amorphous Ta2O5 with 4.7 OH nm⁻² after the reaction O-H* + MoF6 → O-MoF5* + HF, reaction MoF5* + H2 → MoHF4* + HF, in-plane cell area 1.27 nm², pressure of the gas 10 Pa by transition-state theory on optB88-vdW//r2SCAN+rVV10 (remark: not checked against measurements; a lower path may exist; one patch of a glass that a learned potential made; the precursor's own reaction is doubtful; the slab has a lower form) -> log10 of the net rate per site in s⁻¹, ignoring competing reactions (150 °C) -15.3, log10 of the net rate per site in s⁻¹, ignoring competing reactions (250 °C) -12.0, log10 of the net rate per site in s⁻¹, ignoring competing reactions (350 °C) -9.8, log10 of the net rate per site in s⁻¹, ignoring competing reactions (450 °C) -8.1
aqueous [Ce(C10H12N2O8)(H2O)2]⁻ ion, distorted dodecahedral, doublet, ligand bound by 2 amine N and 4 carboxyl O; ligand, in any protonation state: ethylenediaminetetraacetate by B3LYP-D4/C-PCM with no outer waters -> shortest bond length from Ce to the ligand's carboxyl O 2.423 Å, longest bond length from Ce to the ligand's carboxyl O 2.465 Å, shortest bond length from Ce to the ligand's amine N 2.742 Å, longest bond length from Ce to the ligand's amine N 2.752 Å, bond length from Ce to water 2.643 Å
bare Cu(100), ordered monolayer of the thiol C6H6S (R-SH → RS* + ½ H2, R = phenyl), 3.94 molecules per nm², 2 per cell by BEEF-vdW on rev-vdW-DF2 geometries (remark: not checked against measurements; without the metal adatoms that real thiolates bind) -> reaction energy per molecule (from the uncoated surface and the gas, negative if favourable) -1.38 eV
third transition state in the aqueous oxidation of the Si-Si bond of Si(SiH3)F2-SiH3 (a cluster model of silicon) by HO2⁻, 3 further explicit waters, etchant at 1 mol/L, multistep oxidation; at this point: Si-O forms and Si-O breaks by B3LYP-D4/C-PCM -> Si-Si distance (bond to the leaving group) 2.333 Å, magnitude of the imaginary frequency 71 cm-1, Si-O distance (forming bond) 2.783 Å, angle between the forming bond and the bond to the leaving group 49 degrees
amorphous SiO2 with 4.1×10¹⁴ OH/cm², reaction [C2H3O2]* + Mo(NMe2)4 → NMe2* + [C2H3O2]Mo(NMe2)3 (Mo(NMe2)4 = tetrakis(dimethylamido)molybdenum) at a full inhibitor layer of acetic acid (bound by AcOH + OH* → C2H3O2* + H2O; 3.4 per nm²), surface cell area 1.45 nm² by HSE06-D3(BJ)//r2SCAN+rVV10 (remark: not checked against measurements; one patch of a glass that a learned potential made; the slab has a lower form) -> reaction energy (from the separated reactants to the adsorbed products) -0.86 eV, reaction energy (from the separated reactants to the separated products) 0.09 eV
2H-MoSe2, Sb atom occupying a Se lattice site (Sb_{Se}), μi = μi(pure element) for every species by HSE06 hybrid DFT (remark: not checked against measurements) -> formation energy with Fermi level in mid gap 1.60 eV, most stable charge with Fermi level in mid gap -1 e, formation energy with Fermi level at valence band top (charge 0) 2.15 eV, formation energy with Fermi level at valence band top (charge -1) 2.30 eV
ferroelectric orthorhombic HfO2, Al atom occupying a Hf lattice site (Al_{Hf}), charge +1, spin 1, about C1 symmetry, nucleus: O with 1 Al at 1.95 Å and 2 Hf at 2.05 to 2.20 Å, 2.42 Å from the atom with the most spin by PBEsol on HSE06 geometries (remark: a lower, rearranged state exists; the electron may be partly the host's own) -> isotropic ¹⁷O hyperfine coupling a -10.9 MHz, axial ¹⁷O hyperfine coupling b (A∥ = a + 2b) -14.0 MHz, quadrupole coupling eQVzz/h of ¹⁷O -1.94 MHz, net spin on the atom (in its Voronoi cell) 0.228 electrons
amorphous-phase In2O3, reaction In-O + H2O → In-OH + H-O of one molecule with one In-O bond, one bond chosen for a low-lying TS, d(In–O) = 2.02 Å, ∠In–O–In = 98° and 138° from this bond, 6 O on the attacked In, 3 In on the leaving O by r2SCAN+rVV10 (remark: this method missed its lab check on reaction energies; a learned potential made the glass; other bonds change too; the search is unsure in glasses with a metal; the attacked bond doesn't fully break) -> reaction energy (from the free gas and the empty glass, negative if favourable) -0.67 eV
2H-WSe2, interstitial Ag (Ag_{i}) by r2SCAN+rVV10 (remark: the spin is unsure; a lower state may be missing) -> unpaired electrons (charge +1) 0.0, unpaired electrons (charge 0) 1, local moment on the Ag atom (charge 0, in its PAW sphere) 0.08 μB
monoclinic (P21/c) ZrO2 with Gd on 6.25% of the cation sites and compensating vacancies on 1.56% of the O sites, clamped to the polar phase's (001) plane at +2% biaxial strain, in its own lowest orientation, one quasi-random Zr30Gd2O63 cell by r2SCAN+rVV10 (remark: not checked against measurements) -> mean static permittivity (at fixed strain) 19.4, static permittivity normal to the film (at fixed strain, with its long axis in the film's plane and its twofold axis in the film's plane) 21.7, mean optical permittivity 4.78, lowest principal static permittivity (at fixed strain) 16.6, middle principal static permittivity (at fixed strain) 19.8, highest principal static permittivity (at fixed strain) 21.7
Cl- and NH-capped β-Si3N4(0001) (6.0 and 6.0 sites/nm², respectively), reaction aniline → NHPh* + H* (by N-H scission, opening one of the surface's Si-N bonds), surface cell area 1.50 nm² by HSE06-D3(BJ)//r2SCAN+rVV10 (remark: r2SCAN+rVV10 missed its lab check on barriers; a higher saddle may lie on the way) -> activation barrier (from the adsorbed state) 2.79 eV, transition-state energy (relative to the separated reactants) 2.33 eV
amorphous phase of In-Ga-Zn-O with 2:1:1 cation stoichiometry, O atom (bonded to 2 In and 2 Zn; 2.56 Å from the defect) at interstitial H (charge -1; as H on metal; nearest metals Zn at 1.7 Å, Zn at 1.8 Å, In at 2.1 Å, In at 3.1 Å and In at 3.3 Å) by HSE06 on r2SCAN geometries (remark: such values missed their lab check; a learned potential made the glass; usually not the lowest form at this charge) -> quadrupole coupling C_Q of ¹⁷O -3.72 MHz
HfO2:(Y,F) in the polar Pca2₁ phase, 12.5% cation-site Y and 6.25% anion-site F, stress-free, one Hf28Y4O60F4 SQS, monodomain, 1 = long axis, 3 = polarization direction with fluorite as the nonpolar reference by DFT-LDA (remark: not checked against measurements) -> piezoelectric constant d33 -2.4 pm/V, piezoelectric constant d31 -0.6 pm/V, piezoelectric constant d32 -1.7 pm/V, piezoelectric constant d15 -0.7 pm/V, piezoelectric constant d24 7.8 pm/V, piezoelectric constant d33,f of a clamped film (along c) -3.22 pm/V
gas-phase ion-pair formation e⁻ + [Al(NMe2)3]2 → Al(NMe2)3⁺ + Al(NMe2)3⁻ + e⁻ by B2GP-PLYP-D3(BJ)//ωB97X-D3(BJ) (remark: not checked against measurements) -> thermochemical threshold energy at 0 K 9.87 eV
Cu at the Mo(110)/α-Al2O3(0001) coincidence interface with Al-terminated α-Al2O3, lowest-energy site, one solute atom per 0.77 nm², 11:4 surface unit cell match, twist angle 7.1°, Al2O3 strain 2.4% and -3.9% by r2SCAN meta-GGA (remark: an idealized interface, with no sites tried inside the Al2O3) -> shortest Cu-O distance from the solute 1.98 Å, shortest Cu-Mo distance from the solute 2.41 Å, shortest Cu-Al distance from the solute 2.42 Å, Bader charge of the Cu solute -0.45 e, Voronoi volume of the Cu solute 13.9 Å³
initially bare monoclinic ZrO2(-111), after adsorbing 1.5 HBr per nm², removal of one surface atom as H2O(g), 1.33 nm² cell by HSE06//r2SCAN+rVV10 (remark: not checked against measurements; an upper bound) -> removal energy (at the easiest site found, with any ligands taken from the surface) 2.40 eV